Calculated properties

With transition-state theory on r2SCAN+rVV10 (no better than guessing on published processes), we obtain for the initial uptake of (cyclopentadienyl)tris(dimethylamido)hafnium after the inhibitor thiophene (100 Pa; a layer with a one-molecule gap in each cell wherever it stays) on bare ruthenium(0001) versus amorphous HfO2, OH coverage 6.7 nm⁻² (precursor pressure of 10 Pa) (remark: this method missed its lab check on sticking probabilities; first steps on ideal surfaces, not a film's selectivity; one patch of a glass that a learned potential made; this approach missed its lab check on selectivity; uptake on Ru(0001) may be too high) a log10 of the ratio of the uptake rate on Ru(0001) to that on HfO2 at 150 °C of 0.0, a log10 of the ratio of the uptake rate on Ru(0001) to that on HfO2 at 250 °C of -1.0 and a log10 of the ratio of the uptake rate on Ru(0001) to that on HfO2 at 350 °C of -2.5.